CuSO₄ [#15] (at 300 K) was studied in r2SCAN, where its κ_lat equals 5.1 W/m-K, its lattice contribution to thermal conductivity in the isotopically pure limit equals 5.1 W/m-K, its lattice thermal conductivity κ_L for 100 nm grains equals 3.6 W/m-K, its lattice contribution to the thermal diffusivity equals 2.4 mm²/s, its C_V equals 2.10 MJ/(m³ K) and its heat-capacity-weighted anharmonic phonon linewidth as a percentage of frequency equals 2.6.
Within r2SCAN+U, Cs2KCoF6 [Immm] is found to have an average on-site IFC (Cs) of 35 N/m, an average on-site IFC (K) of 61 N/m, an average on-site IFC (Co) of 354 N/m and an average on-site IFC (F) of 83 N/m.